Relaxed structures from a DFT study of Co on Al's site in GaAlSb2 (P-4m2)

They can include metastable forms and reference structures, such as a clean host or a free molecule. Learned potentials proposed many of the starting structures, and made any amorphous part.

A periodic cell (Al11CoGa12Sb24, charge +2), relaxed in DD-RSH-CAM:
48
Lattice="-4.3383 -8.6766 -6.1288 4.3383 -8.6766 6.1288 -8.6766 4.3383 6.1288" pbc="T T T"
Ga -4.311 -8.632 -6.071
Al -6.551 -6.476 -3.055
Co -2.153 -6.498 -2.935
Sb -2.184 -8.741 -1.663
Sb -2.195 -4.281 -1.653
Sb -6.517 -8.685 -1.563
Sb -2.152 -13.056 -1.495
Sb -6.565 -4.302 -1.478
Ga -4.329 -8.668 -0.076
Ga -4.338 -4.366 -0.062
Ga 0.023 -13.05 0.045
Ga -8.726 -4.296 0.08
Sb -4.326 -10.839 1.505
Sb -0.019 -10.829 1.545
Sb -8.663 -6.534 1.532
Sb -4.33 -6.528 1.509
Sb -0.033 -6.526 1.501
Sb -4.31 -2.19 1.505
Sb -0.003 -2.201 1.493
Sb 0.058 -15.165 1.745
Sb -8.728 -2.145 1.716
Al -6.49 -10.822 3.041
Al -10.849 -6.605 3.005
Al -6.463 -2.192 3.036
Al -2.154 -2.178 3.027
Al -2.186 -10.827 3.067
Al -6.499 -6.525 3.052
Al -2.18 -6.522 3.054
Sb -6.508 -12.966 4.634
Sb -6.495 -8.692 4.634
Sb -2.185 -8.679 4.637
Sb -6.491 -4.361 4.59
Sb -2.162 -4.341 4.571
Sb -6.485 -0.014 4.585
Sb 2.19 -8.61 4.653
Ga -8.709 -4.339 6.037
Ga -8.704 -0.038 6.024
Ga 0.001 -8.672 6.129
Ga -4.319 -4.329 6.1
Ga -0.009 -4.342 6.106
Ga -4.324 -0.014 6.104
Ga -4.346 -8.696 6.185
Sb -4.323 -6.481 7.68
Sb -0.025 -6.497 7.682
Sb -4.329 -2.178 7.664
Al -6.519 -2.163 9.141
Al -2.175 -6.483 9.222
Al -6.503 -6.393 9.154

A periodic cell (Al11CoGa12Sb24, charge +2, net moment 2 μB), relaxed in DD-RSH-CAM:
48
Lattice="-4.3383 -8.6766 -6.1288 4.3383 -8.6766 6.1288 -8.6766 4.3383 6.1288" pbc="T T T"
Al -6.551 -6.498 -3.091
Co -2.167 -6.512 -3.054
Sb -6.504 -8.681 -1.555
Sb -2.169 -13.028 -1.522
Sb -2.167 -8.734 -1.539
Sb -6.529 -4.331 -1.518
Sb -2.171 -4.294 -1.524
Ga -0.017 -17.315 0.016
Ga -0.009 -13.026 0.003
Ga -4.334 -8.695 -0.037
Ga -8.686 -4.318 0.028
Ga -4.344 -4.347 -0.029
Sb -4.349 -10.855 1.542
Sb -8.656 -6.525 1.533
Sb -4.337 -6.526 1.518
Sb 0 -6.525 1.515
Sb -4.302 -2.166 1.527
Sb 0.022 -2.165 1.52
Sb -0.022 -15.165 1.594
Sb -0.012 -10.857 1.556
Sb -8.644 -2.153 1.584
Al -10.831 -6.539 3.033
Al -2.167 -6.508 3.03
Al -6.465 -2.182 3.038
Al -2.138 -2.178 3.032
Al -6.509 -10.833 3.072
Al -2.187 -10.828 3.064
Al 2.155 -10.806 3.064
Al -6.494 -6.522 3.056
Sb -6.517 -12.989 4.643
Sb -6.5 -8.678 4.634
Sb -2.179 -8.659 4.609
Sb 2.16 -8.644 4.623
Sb -6.495 -4.35 4.595
Sb -2.165 -4.344 4.581
Sb -6.498 -0.007 4.595
Ga -0.014 -8.66 6.126
Ga -8.687 -4.362 6.088
Ga -4.324 -4.338 6.109
Ga -0.007 -4.337 6.11
Ga -8.678 -0.01 6.09
Ga -4.324 -0.014 6.103
Ga -4.331 -8.672 6.154
Sb -4.348 -6.491 7.691
Sb -0.052 -6.494 7.687
Sb -4.328 -2.176 7.669
Al -2.199 -6.485 9.222
Al -6.511 -2.164 9.158

A periodic cell (Al11CoGa12Sb24, charge +1, net moment 1 μB), relaxed in DD-RSH-CAM:
48
Lattice="-4.3383 -8.6766 -6.1288 4.3383 -8.6766 6.1288 -8.6766 4.3383 6.1288" pbc="T T T"
Al -6.539 -6.503 -3.092
Co -2.167 -6.513 -3.062
Sb -6.505 -8.677 -1.561
Sb -2.173 -13.022 -1.535
Sb -2.163 -8.711 -1.55
Sb -6.522 -4.333 -1.534
Sb -2.168 -4.318 -1.538
Ga -0.019 -17.325 0.017
Ga -0.015 -13.024 0.007
Ga -4.334 -8.689 -0.031
Ga -8.683 -4.324 0.024
Ga -4.341 -4.349 -0.024
Sb -0.007 -10.857 1.547
Sb -4.347 -10.849 1.533
Sb -8.658 -6.518 1.529
Sb -4.336 -6.523 1.516
Sb -0.004 -6.518 1.516
Sb -4.306 -2.169 1.523
Sb 0.019 -2.165 1.517
Sb -0.011 -15.169 1.576
Sb -8.648 -2.16 1.575
Al -10.835 -6.526 3.043
Al -2.171 -6.502 3.047
Al -6.471 -2.181 3.045
Al -2.143 -2.178 3.044
Al -6.505 -10.832 3.08
Al -2.185 -10.828 3.067
Al 2.157 -10.822 3.072
Al -6.497 -6.514 3.065
Sb -6.515 -12.994 4.629
Sb -6.501 -8.675 4.625
Sb -2.179 -8.663 4.601
Sb 2.157 -8.655 4.611
Sb -6.498 -4.345 4.595
Sb -2.168 -4.339 4.584
Sb -6.496 -0.007 4.592
Ga -0.014 -8.665 6.134
Ga -8.692 -4.354 6.104
Ga -4.33 -4.336 6.127
Ga -0.006 -4.335 6.121
Ga -8.68 -0.008 6.099
Ga -4.324 -0.014 6.116
Ga -4.334 -8.673 6.161
Sb -4.345 -6.496 7.686
Sb -0.043 -6.497 7.679
Sb -4.328 -2.173 7.67
Al -2.192 -6.492 9.224
Al -6.514 -2.165 9.17

A periodic cell (Al11CoGa12Sb24, charge -1, net moment 3 μB), relaxed in DD-RSH-CAM:
48
Lattice="-4.3383 -8.6766 -6.1288 4.3383 -8.6766 6.1288 -8.6766 4.3383 6.1288" pbc="T T T"
Al -6.5 -6.511 -3.099
Co -2.166 -6.505 -3.059
Al -2.162 -10.832 -3.033
Sb -2.178 -13.019 -1.553
Sb -6.501 -8.668 -1.537
Sb -2.168 -8.679 -1.533
Sb -6.493 -4.355 -1.549
Sb -2.167 -4.333 -1.534
Ga -0.027 -17.33 0.009
Ga -0.024 -13.045 0.009
Ga -8.678 -8.667 -0.002
Ga -4.315 -8.697 0
Ga -0.028 -8.705 0.002
Ga -8.652 -4.312 0.004
Ga -4.314 -4.315 -0.003
Ga -0.029 -4.304 0.002
Sb 0.002 -15.19 1.533
Sb -4.353 -10.855 1.548
Sb 0.011 -10.868 1.539
Sb -8.678 -6.497 1.535
Sb -4.335 -6.507 1.52
Sb 0.003 -6.502 1.504
Sb -8.668 -2.169 1.535
Sb -4.328 -2.158 1.548
Sb 0.026 -2.15 1.544
Al -2.159 -6.498 3.046
Al -6.51 -2.159 3.047
Al -6.514 -10.851 3.088
Al -2.164 -10.853 3.065
Al 2.164 -10.857 3.093
Al -6.501 -6.509 3.065
Al 2.156 -6.506 3.054
Al -2.149 -2.157 3.063
Sb -6.513 -13.019 4.615
Sb -6.51 -8.674 4.604
Sb -2.166 -8.665 4.571
Sb 2.163 -8.672 4.572
Sb -6.521 -4.332 4.587
Sb -2.171 -4.333 4.587
Sb -6.521 0.002 4.597
Ga -4.319 -8.701 6.135
Ga -0.001 -8.675 6.125
Ga -4.348 -4.343 6.129
Ga -0.001 -4.343 6.132
Sb -4.353 -6.516 7.662
Sb -0.024 -6.513 7.67
Sb -4.337 -2.167 7.661
Al -2.189 -6.502 9.204

A periodic cell (Al11CoGa12Sb24, charge -2, net moment 2 μB), relaxed in DD-RSH-CAM:
48
Lattice="-4.3383 -8.6766 -6.1288 4.3383 -8.6766 6.1288 -8.6766 4.3383 6.1288" pbc="T T T"
Al -6.518 -6.512 -3.098
Al -2.157 -10.792 -2.998
Sb -2.185 -13.012 -1.557
Sb -2.156 -8.572 -1.604
Sb -2.153 -4.443 -1.605
Sb -6.49 -8.666 -1.524
Sb -6.481 -4.357 -1.54
Ga -0.039 -17.316 0.02
Ga -0.04 -13.061 0.02
Ga -8.673 -8.659 0.007
Ga -4.261 -8.695 -0.027
Ga -0.067 -8.714 -0.019
Ga -8.629 -4.284 0.033
Ga -4.259 -4.316 -0.034
Ga -0.067 -4.294 -0.017
Sb -0.019 -15.191 1.55
Sb 0.01 -10.871 1.539
Sb -4.354 -10.848 1.545
Sb -4.333 -6.506 1.514
Sb 0.004 -6.502 1.489
Sb -4.309 -2.163 1.54
Sb 0.044 -2.147 1.546
Sb -8.674 -6.491 1.551
Sb -8.681 -2.171 1.596
Al -2.155 -6.499 3.038
Co -10.879 -2.168 2.956
Al -6.49 -2.156 3.04
Al -6.508 -10.851 3.101
Al -2.164 -10.862 3.064
Al 2.147 -10.898 3.129
Al -6.49 -6.512 3.075
Al 2.146 -6.504 3.052
Al -2.135 -2.146 3.061
Sb -6.505 -13.018 4.635
Sb -6.505 -8.675 4.624
Sb -2.172 -8.666 4.569
Sb 2.159 -8.677 4.565
Sb -6.524 -4.328 4.593
Sb -2.175 -4.332 4.585
Sb -6.521 -0.001 4.608
Ga -0.004 -8.675 6.124
Ga -4.353 -4.35 6.137
Ga -0.006 -4.344 6.137
Ga -4.307 -8.732 6.166
Sb -4.372 -6.521 7.676
Sb -0.046 -6.514 7.677
Sb -4.333 -2.167 7.67
Al -2.208 -6.5 9.219

A periodic cell (Al11CoGa12Sb24, charge -2, net moment 2 μB), relaxed in DD-RSH-CAM:
48
Lattice="-4.3383 -8.6766 -6.1288 4.3383 -8.6766 6.1288 -8.6766 4.3383 6.1288" pbc="T T T"
Al -6.508 -6.51 -3.102
Co -2.179 -6.508 -3.067
Al -2.168 -10.834 -3.041
Sb -2.188 -13.024 -1.573
Sb -6.491 -4.349 -1.561
Sb -6.493 -8.667 -1.549
Sb -2.161 -8.685 -1.538
Sb -2.158 -4.33 -1.54
Ga -4.336 -13.023 0.01
Ga -0.032 -13.038 -0.001
Ga -8.662 -8.668 0.008
Ga -4.305 -8.697 0.004
Ga -0.01 -8.706 0.003
Ga -8.635 -4.321 0.019
Ga -4.305 -4.315 -0.005
Ga -0.011 -4.309 0.006
Sb -0.015 -15.188 1.526
Sb -0.003 -10.867 1.54
Sb -4.339 -6.506 1.523
Sb -0.009 -6.507 1.507
Sb -8.672 -2.171 1.548
Sb 0.017 -2.149 1.542
Sb -4.364 -10.856 1.556
Sb -8.685 -6.502 1.552
Sb -4.333 -2.161 1.554
Al -2.158 -6.499 3.044
Al 2.153 -6.504 3.04
Al -6.503 -2.161 3.049
Al -2.166 -10.85 3.056
Al 2.15 -10.855 3.087
Al -6.515 -10.849 3.096
Al -6.498 -6.51 3.066
Al -2.148 -2.158 3.061
Sb -6.505 -13.022 4.616
Sb -6.507 -8.67 4.605
Sb -2.161 -8.667 4.565
Sb 2.154 -8.665 4.551
Sb -6.511 -4.333 4.579
Sb -2.171 -4.335 4.58
Sb -6.508 0.003 4.591
Ga -4.306 -8.696 6.148
Ga 0.009 -8.674 6.133
Ga 4.307 -8.656 6.129
Ga -4.339 -4.338 6.14
Sb -4.367 -6.512 7.676
Sb -0.039 -6.511 7.681
Sb -4.342 -2.165 7.679
Al -2.195 -6.5 9.207

A periodic cell (Al11CoGa12Sb24, charge -4), relaxed in DD-RSH-CAM:
48
Lattice="-4.3383 -8.6766 -6.1288 4.3383 -8.6766 6.1288 -8.6766 4.3383 6.1288" pbc="T T T"
Al -6.489 -6.525 -3.133
Al -2.196 -10.786 -3.029
Sb -2.206 -13.021 -1.591
Sb -6.454 -8.658 -1.557
Sb -2.197 -8.614 -1.569
Sb -6.539 -4.366 -1.574
Sb -2.207 -4.411 -1.631
Ga -4.325 -4.307 -0.054
Ga -0.068 -4.297 -0.058
Ga -0.031 -13.102 0.011
Ga -8.632 -8.658 0.012
Ga -4.26 -8.711 0.047
Ga -0.071 -8.724 -0.002
Ga -8.67 -4.291 0.024
Ga -0.045 -17.287 0.057
Sb -0.024 -10.89 1.525
Sb -8.712 -6.459 1.549
Sb -4.373 -6.475 1.513
Sb -0.023 -6.498 1.465
Sb -8.723 -2.161 1.537
Sb -4.356 -2.188 1.548
Sb -0.008 -2.15 1.528
Sb 0.078 -15.193 1.623
Sb -4.395 -10.897 1.561
Al -2.169 -6.504 3.011
Al 2.125 -6.521 3.025
Co -10.781 -2.21 3.044
Al -6.545 -2.162 3.014
Al -6.541 -10.869 3.106
Al -2.183 -10.853 3.052
Al 2.132 -10.87 3.096
Al -6.523 -6.501 3.07
Al -2.167 -2.133 3.052
Sb -2.096 -8.657 4.53
Sb 2.18 -8.67 4.539
Sb -6.542 -13.026 4.637
Sb -6.486 -8.676 4.597
Sb -6.566 -4.317 4.573
Sb -2.233 -4.333 4.552
Sb -6.511 -0.002 4.568
Ga -4.229 -8.702 6.137
Ga -4.397 -4.338 6.13
Ga -0.048 -4.349 6.104
Ga 0.066 -8.667 6.163
Sb -4.387 -6.498 7.663
Sb -0.053 -6.475 7.683
Sb -4.366 -2.191 7.673
Al -2.213 -6.485 9.201

A periodic cell (Al11CoGa12Sb24, charge -3, net moment 1 μB), relaxed in DD-RSH-CAM:
48
Lattice="-4.3383 -8.6766 -6.1288 4.3383 -8.6766 6.1288 -8.6766 4.3383 6.1288" pbc="T T T"
Al -6.514 -6.513 -3.119
Al -2.17 -10.796 -3.001
Sb -2.183 -13.015 -1.57
Sb -2.166 -8.579 -1.609
Sb -6.483 -4.367 -1.554
Sb -2.169 -4.434 -1.611
Sb -6.488 -8.659 -1.542
Ga -0.043 -17.299 0.039
Ga -0.042 -13.077 0.034
Ga -8.663 -8.663 0.011
Ga -4.26 -8.704 -0.019
Ga -0.064 -8.715 -0.019
Ga -8.624 -4.303 0.028
Ga -4.263 -4.308 -0.027
Ga -0.071 -4.295 -0.018
Sb -0.003 -10.873 1.538
Sb -4.345 -6.503 1.513
Sb -0.003 -6.505 1.488
Sb 0.035 -2.146 1.541
Sb 0.014 -15.19 1.594
Sb -4.366 -10.857 1.559
Sb -8.69 -6.493 1.561
Sb -8.654 -2.17 1.563
Sb -4.314 -2.163 1.556
Al -2.155 -6.497 3.028
Al 2.141 -6.506 3.047
Co -10.813 -2.171 2.962
Al -6.486 -2.154 3.042
Al -6.515 -10.855 3.107
Al -2.164 -10.862 3.064
Al 2.137 -10.893 3.124
Al -6.495 -6.51 3.072
Al -2.13 -2.145 3.058
Sb 2.167 -8.676 4.549
Sb -6.514 -13.022 4.641
Sb -6.513 -8.675 4.62
Sb -2.157 -8.66 4.561
Sb -6.526 -4.325 4.585
Sb -2.178 -4.333 4.574
Sb -6.525 0.002 4.607
Ga 0.02 -8.674 6.133
Ga -4.348 -4.342 6.144
Ga 0 -4.348 6.138
Ga -4.295 -8.71 6.155
Sb -4.386 -6.518 7.684
Sb -0.064 -6.511 7.688
Sb -4.348 -2.166 7.689
Al -2.214 -6.498 9.219

A periodic cell (Al11CoGa12Sb24, charge -3, net moment 1 μB), relaxed in DD-RSH-CAM:
48
Lattice="-4.3383 -8.6766 -6.1288 4.3383 -8.6766 6.1288 -8.6766 4.3383 6.1288" pbc="T T T"
Al -6.515 -6.513 -3.099
Al -2.174 -10.827 -3.039
Sb -2.186 -13.02 -1.573
Sb -6.483 -4.354 -1.562
Sb -6.489 -8.666 -1.549
Sb -2.157 -8.677 -1.533
Sb -2.154 -4.339 -1.535
Ga -0.024 -17.326 0.001
Ga -4.332 -13.025 0.023
Ga -0.025 -13.044 0.004
Ga -8.654 -8.666 0.018
Ga -4.302 -8.695 0.016
Ga -0.003 -8.709 0.014
Ga -8.626 -4.317 0.023
Ga -4.3 -4.316 0.01
Ga -0.004 -4.306 0.015
Sb -0.022 -15.189 1.521
Sb -4.373 -10.859 1.544
Sb -0.014 -10.876 1.536
Sb -8.69 -6.497 1.544
Sb -4.346 -6.505 1.514
Sb -0.014 -6.506 1.5
Sb -8.669 -2.167 1.533
Sb -4.339 -2.157 1.546
Sb 0.009 -2.14 1.536
Al -2.165 -6.495 3.045
Al 2.148 -6.503 3.04
Al -2.181 -10.855 3.061
Al 2.143 -10.866 3.087
Al -6.522 -10.848 3.095
Al -6.502 -6.508 3.068
Co -10.85 -2.17 3.055
Al -6.507 -2.159 3.052
Al -2.157 -2.155 3.065
Sb 2.156 -8.67 4.548
Sb -6.497 -13.02 4.612
Sb -6.501 -8.671 4.602
Sb -2.153 -8.667 4.558
Sb -6.504 -4.333 4.58
Sb -2.163 -4.333 4.575
Sb -6.502 0.003 4.593
Ga -4.295 -8.697 6.147
Ga 0.013 -8.673 6.143
Ga -4.329 -4.34 6.148
Sb -4.374 -6.518 7.666
Sb -0.047 -6.514 7.673
Sb -4.348 -2.164 7.669
Al -2.202 -6.503 9.21

A periodic cell (Al11CoGa12Sb24), relaxed in DD-RSH-CAM with forces of up to 0.12 eV/Å left:
48
Lattice="-4.3383 -8.6766 -6.1288 4.3383 -8.6766 6.1288 -8.6766 4.3383 6.1288" pbc="T T T"
Al -6.54 -6.507 -3.097
Sb -2.177 -12.984 -1.549
Sb -6.51 -8.664 -1.541
Sb -2.191 -8.558 -1.527
Sb -2.172 -4.465 -1.535
Sb -6.519 -4.343 -1.546
Ga -0.028 -17.31 -0.007
Ga -0.025 -13.06 0.005
Ga -8.667 -8.669 0.012
Ga -4.34 -8.673 0.004
Ga -0.021 -8.671 -0.02
Ga -4.339 -4.359 -0.02
Ga -8.655 -4.287 0.032
Sb -4.346 -10.853 1.535
Sb -0.017 -10.867 1.504
Sb -8.656 -6.484 1.549
Sb 0.01 -6.508 1.533
Sb -4.298 -2.17 1.513
Sb 0.007 -2.148 1.505
Sb 0.006 -15.189 1.604
Sb -4.361 -6.507 1.551
Sb -8.676 -2.145 1.613
Al -2.169 -6.495 3.048
Al -10.844 -6.433 3.039
Co -10.842 -2.173 3.026
Al -6.462 -2.172 3.033
Al -6.496 -10.843 3.093
Al -2.168 -10.847 3.054
Al -6.506 -6.513 3.111
Al -2.145 -2.163 3.057
Sb -6.501 -13.01 4.631
Sb -6.502 -8.686 4.635
Sb -2.171 -8.667 4.565
Sb 2.159 -8.717 4.57
Sb -6.503 -4.32 4.603
Sb -2.182 -4.334 4.587
Sb -6.488 -0.005 4.592
Ga -4.302 -8.709 6.144
Ga -0.01 -8.679 6.106
Ga -4.341 -4.334 6.146
Ga -0.01 -4.335 6.118
Ga -8.676 -0.014 6.1
Sb -4.337 -6.522 7.67
Sb -0.036 -6.51 7.653
Sb -4.326 -2.162 7.683
Al -6.525 -6.593 9.161
Al -2.181 -6.497 9.216
Al -6.509 -2.169 9.185

A periodic cell (Al11CoGa12Sb24, net moment 2 μB), relaxed in DD-RSH-CAM:
48
Lattice="-4.3383 -8.6766 -6.1288 4.3383 -8.6766 6.1288 -8.6766 4.3383 6.1288" pbc="T T T"
Al -6.52 -6.511 -3.102
Co -2.173 -6.508 -3.07
Sb -2.187 -13.017 -1.547
Sb -6.512 -8.662 -1.53
Sb -2.174 -8.681 -1.52
Sb -6.502 -4.349 -1.548
Sb -2.171 -4.335 -1.521
Ga -0.033 -13.042 -0.008
Ga -8.674 -8.667 0.011
Ga -4.333 -8.684 0.002
Ga -0.015 -8.683 -0.004
Ga -8.648 -4.31 0.006
Ga -4.332 -4.34 -0.007
Sb -0.009 -15.191 1.538
Sb -4.347 -10.854 1.541
Sb -0.001 -10.864 1.525
Sb -8.664 -6.49 1.55
Sb -4.36 -6.509 1.549
Sb 0.005 -6.503 1.534
Sb -4.319 -2.163 1.532
Sb 0.01 -2.157 1.533
Sb -8.668 -2.163 1.556
Al -2.171 -6.495 3.049
Al -6.487 -2.167 3.04
Al -2.165 -10.854 3.052
Al 2.161 -10.864 3.051
Al -6.501 -10.843 3.086
Al -10.842 -6.494 3.057
Al -6.509 -6.507 3.101
Al -2.153 -2.156 3.062
Sb -6.504 -13.012 4.62
Sb -6.508 -8.682 4.626
Sb -2.165 -8.674 4.568
Sb 2.159 -8.678 4.576
Sb -6.509 -4.322 4.609
Sb -2.179 -4.331 4.59
Sb -6.498 -0.002 4.6
Ga -4.307 -8.698 6.13
Ga -0.003 -8.68 6.108
Ga 4.31 -8.66 6.115
Ga -4.341 -4.334 6.139
Ga -0.009 -4.336 6.119
Ga -8.681 0.008 6.115
Sb -4.338 -6.515 7.669
Sb -0.023 -6.511 7.653
Sb -4.327 -2.164 7.678
Al -2.175 -6.502 9.206
Al -6.51 -2.167 9.176
